Computed values

transition-state theory on optB88-vdW//r2SCAN+rVV10 gives the reaction O-[C4H12NSi]* + HfCp(NMe2)3 → O-Hf(C5H5)(NMe2)2* + [C4H12NSi]NMe2 (HfCp(NMe2)3 = (cyclopentadienyl)tris(dimethylamido)hafnium) at a full inhibitor layer of bis(dimethylamino)dimethylsilane (bound by SiMe2(NMe2)2 + H* → SiC4H12N* + C2H7N; 2.1 per nm²), less one molecule per cell, on a-SiO2 with a surface OH coverage of 4.1 per nm² (1.45 nm² cell, gas at 10 Pa) (remark: not checked against measurements; one patch of a glass that a learned potential made; the reference layer relaxed to a lower form; the slab has a lower form; with estimated vibrations) a log10(k/s⁻¹) from the adsorbed state at 250 °C of -8.7. r2SCAN-D4//ωB97X-D3(BJ) predicts that the gas-phase oxidative addition RhCp + CH4 → RhH(CH3)Cp (remark: the same calculation in ωB97M-V missed its lab check on activation energies) has a relative enthalpy ΔH of the singlet TS in step 2 of 2 at 298 K (separated reactants as zero) of -19.0 kJ/mol. ωB97M-V//ωB97X-D3(BJ) gives the gas-phase dissociation SnOCl⁻ → SnCl + O⁻ (remark: not checked against measurements) an energy change on dissociation at 0 K of 5.07 eV. ωB97M-V//ωB97X-D3(BJ) predicts that the gas-phase abstraction Cu(iPr-amd) + CH3 → Cu(CH3CH(CH3)NC(CH3)NC(CH3)CH3) + CH4 (iPr-amd: N,N'-diisopropylacetamidinate) has an Eckart tunneling correction factor for the highest transition state at 100 °C of 1, an Eckart tunneling correction factor for the highest transition state at 200 °C of 1, an Eckart tunneling correction factor for the highest transition state at 300 °C of 1 and an Eckart tunneling correction factor for the highest transition state at 400 °C of 1. PBEsol ΔSCF on r2SCAN+rVV10 geometries predicts that a surface Zn atom (bonded to 3 O, and to N of the adsorbate; 0.2 Å above the adsorbate-free surface's top heavy atom) beside the adsorbed product of the step Hf(NMe2)3* → Hf(NMe2)2* + NMe2* (earlier: Hf(NMe2)4 dissociates at its bond to NMe2) on clean wurtzite ZnO(10-10) (coverage 0.75 per nm²) (remark: its lab check passed, but had no case like this; its calibration, in a metal, may not carry over; the product may have lower forms) has a Zn 2p3/2 core-level binding energy (CLBE, from the surface's pre-adsorption vacuum level, aligned to one measured peak) of 1026.80 eV. r2SCAN on r2SCAN+rVV10 geometries gives one Ar atom in amorphous GeS2 network (remark: not checked against measurements; a learned potential made the glass; in some cells the top is approximate, as no saddle converged, or what the saddle joins is unconfirmed, or the barrier is only a lower bound for its path) a median permeation barrier over 5 cells (highest point on the lowest-barrier path through the glass, relative to the free gas) of 0.78 eV and an activation energy for diffusion, from the most stable site to the top of the easiest path through the glass (median of 5 cells) of 0.82 eV. r2SCAN with semicore states predicts that an O atom (bonded to 1 In, 1 Ga and 1 Zn at 1.84 to 2.03 Å) in amorphous InGaZnO4 (cooled at 270 K/ps) (defect-free, quenched sample 8) (remark: such values missed their lab check; a learned potential made the glass) has an oxygen-17 quadrupolar coupling C_Q of 4.84 MHz. rev-vdW-DF2 gives the band of the symmetric C-H stretch of CH3 bonded to Si (one mode per cell) at the reacting site after the step SiH3CH3(g) → SiH2CH3* + H* (at the two atoms of one dimer (bare Ge and bare Ge)) on (2×1) Si(001) with H termination everywhere else (2.4 nm² cell) (remark: not checked against measurements; the product may have lower forms) an infrared band strength per cell for out-of-plane polarisation of 0.4 km/mol. r2SCAN+rVV10//rev-vdW-DF2 gives the sublimation of Mo2O2Cl8 (molecular crystal, space group P-1, 1 formula unit per primitive cell) (remark: the same calculation in rev-vdW-DF2 missed its lab check on differences between like compounds) a static energy of sublimation ΔE_sub, phonons and molecular vibrations excluded of 116.3 kJ/mol and a sublimation enthalpy ΔH_sub at 298 K of 111.4 kJ/mol. r²SCAN gives an O atom (bonded to 1 In and 2 Ga at 1.85 to 2.42 Å) in amorphous In-Ga oxide (In:Ga = 1:5) (defect-free, quenched sample 1) (remark: such values missed their lab check; a learned potential made the glass; the sign means little, as η is near 1) an oxygen-17 quadrupolar coupling C_Q of -3.43 MHz and an electric field gradient asymmetry parameter of 0.95. detailed balance with unit sticking on rev-vdW-DF2 gives SiH3OC(CH3)(CHC(CH3)(O))(ads) on Rh(111) (remark: this method missed its lab check on binding energies; a lower, chelated state may have been missed; some starts fell apart, so it may be short-lived) a log10 of the desorption rate constant in s⁻¹ at 200 °C of -0.8, a log10 of the desorption rate constant in s⁻¹ at 300 °C of 2.6 and a log10 of the desorption rate constant in s⁻¹ at 400 °C of 4.9. r2SCAN+rVV10 gives wurtzite-structure Al0.67Sc0.33N with 2.08% of its cation sites occupied by Lu (stress-free, one quasi-random Al31Sc16LuN48 cell, single domain) a clamped-ion contribution to the piezoelectric constant e33 of -0.50 C/m2, an internal-strain part of the piezoelectric stress constant e33 of 3.06 C/m2 and an unrelaxed-ion elastic constant C33 of 359 GPa. HSE gives an oxygen divacancy (VO–VO) in o-HfO2 (space group Pca2_1, no. 29) (charge -1, spin 1/2, on the O site with 4 Hf at a mean 2.18 Å and the O site with 4 Hf at a mean 2.18 Å, about C1 symmetry, nucleus: Hf with 6 O at 2.09 to 2.33 Å, 3.39 Å from the atom with the most spin) (remark: this charge is never the stable one; the electron may be partly the host's own) an atomic spin population (Voronoi partitioning) of 0.085 electrons, a p-orbital spin population in the atom's PAW sphere of 0.001 electrons and an integrated d spin density inside the atomic PAW sphere of 0.059 electrons. transition-state theory on r2SCAN+rVV10 gives the etch step *WI3 + *I → WI4(g) (the W is an adatom, and takes I from the terrace) on (110) surface of tungsten carrying 3.5 I per nm² on the terrace (1.13 nm² cell) (remark: not checked against measurements; other bonds change too; the products lie above the transition state) a log10(k/s⁻¹) for barrier crossing at 25 °C of 6.3, a log10(k/s⁻¹) for barrier crossing at 250 °C of 8.9 and a log10(k/s⁻¹) for barrier crossing at 600 °C of 10.3. PBE0-D3(BJ)//ωB97X-D3(BJ) gives the gas-phase electron-impact dissociative ionization ZrOF + e⁻ → O⁺ + ZrF + 2e⁻ (remark: not checked against measurements; a ground state's spin is unsure) a thermochemical threshold Eth(0 K) of 21.58 eV. r²SCAN predicts that the Σ9 (114)[1-10] symmetric tilt grain boundary in bcc Mo (pulled along its normal at 0 K with the lateral lattice held, 36-site bicrystal 4.5 Å across at its narrowest with boundaries 14 Å apart, 450 eV cutoff, strain counted from the clean bicrystal's length) has a distance between the Mo-Mo neighbours that the load stretches most (at the highest stress) of 3.89 Å, a radius of the largest void, to the nearest nucleus (at the highest stress) of 2.4 Å and a largest lateral slip between neighbouring atoms (at the highest stress) of 0.2 Å. PBEsol on r2SCAN geometries gives Al in solid solution in Ru (space group P6_3/mmc, no. 194) (remark: the same calculation in r2SCAN missed its lab check on differences between solutes) an activation energy for vacancy-mediated diffusion at equilibrium, referenced to the most stable site of 4.98 eV. HSE06 on r2SCAN geometries gives an O atom (bonded to 2 In and 1 Ga; 3.40 Å from the defect) at an O vacancy holding two H (charge +2; as one H on metal and a hydroxyl; the missing O was bonded to 2 In and 2 Zn; nearest metals Zn at 1.8 Å, In at 2.1 Å, In at 2.4 Å, Zn at 3.0 Å and Ga at 3.4 Å) in amorphous In-Ga-Zn oxide (In:Ga:Zn = 1:1:2) (remark: such values missed their lab check; a learned potential made the glass; the sign means little, as η is near 1) an oxygen-17 quadrupolar coupling C_Q of -3.61 MHz. r²SCAN gives an O vacancy holding one H in amorphous In-Ga-Zn oxide (In:Ga:Zn = 2:1:3) (charge +1, with H bonded to Zn at 1.67 Å, In at 1.91 Å, and 2.94 Å from the nearest O) (remark: a learned potential made the glass; this method's wavenumbers just missed their lab check) a highest-frequency H vibrational mode (harmonic) of 1444 cm-1 and a QTAIM charge of H of -0.43 e. PBE0-D3(BJ)//ωB97X-D3(BJ) predicts that gas-phase OH⁺ formation via e⁻ + SiO(OH) → SiO + OH⁺ + 2e⁻ (remark: not checked against measurements) has a thermochemical threshold Eth(0 K) of 15.66 eV. ωB97X-D3(BJ) predicts that the entrance-channel complex of the gas-phase ScBr3 + CH3OH → Sc(CH3O)Br2 + HBr protolysis (singlet) has a Sc-Br bond length (bond that breaks during the reaction) of 2.44 angstrom, a Mayer bond index of the Sc-Br bond that the reaction cleaves of 1.03, a H-O bond length (bond that breaks during the reaction) of 0.97 angstrom, a Mayer bond index of the H-O bond that the reaction cleaves of 0.94, a distance between the Sc and O atoms that become bonded in the reaction of 2.13 angstrom and a Sc-O Mayer bond order (bond formed by the reaction) of 0.35. optB88-vdW//rev-vdW-DF2 gives the elementary step AlFI* → AlI* + F* at the Al/Co-terminated (110) surface of CoAl (remark: this method puts whole depositions too far uphill; a bond is so stretched that an adsorbate may be little more than its pieces) a ΔEr (each adsorbed species calculated separately) of 1.24 eV. HSE predicts that Ge substitutional at the Te site of freestanding single-layer 2H-MoTe2 (remark: a lower bound, as the guest's own compounds aren't counted; not checked against measurements) has a formation energy in charge state 0, Mo-rich conditions, with Ge in equilibrium with diamond-structure Ge of 1.16 eV and a formation energy in charge state 0, Te-rich conditions, with Ge in equilibrium with diamond-structure Ge of 1.66 eV. rev-vdW-DF2 gives CO2 on β-Mo2N(001) with both Mo and N atoms in the terminating layer (remark: this method missed its lab check) an adsorption energy, with more negative values meaning stronger binding of -1.93 eV and a formation energy E_f with respect to gaseous H2O, CH4 and H2 of 0.06 eV.